KPbF2Br (C2/c), Rb substituting for K, 1 in 6
functional: r²SCAN
ΔE_sub: 0.09 eV

YRu4P12 (Im-3), S substituting for P, 1 in 24
functional: r²SCAN+SOC
remark: doubtful: it includes the strain energy of another functional's geometry
ΔE_sub: -0.29 eV

Cr3Si-type Nb₃Si, As-for-Si substitution, 1 in every 8 substituted
functional: r²SCAN+SOC
ΔE_sub: -0.13 eV

Mg₆RhAg (C2/m, no. 12), In-for-Mg substitution (13-fold site), 1 in every 24 substituted
functional: GGA-PBEsol
ΔE_sub: -0.13 eV

BaScAu (P4/nmm, no. 129), Hf-for-Sc substitution, 1 in every 8 substituted
functional: r²SCAN+SOC
ΔE_sub: 0.66 eV

AgSbO₃ (C2/m, no. 12), As-for-Sb substitution, 1 in every 6 substituted
functional: optB88-vdW
remark: doubtful: it includes the strain energy of another functional's geometry
ΔE_sub: 0.97 eV

Hg₂Zn₂S₃Te (Pm, no. 6), Br-for-S substitution (site 3 of 6), 1 in every 12 substituted
functional: LDA
remark: doubtful: it includes the strain energy of another functional's geometry
ΔE_sub: 0.33 eV

CsLiHgSe2 (I-4m2), Co substituting for Li, 1 in 5
functional: MACE-MPA-0 (machine-learned potential)
ΔE_sub: 2.93 eV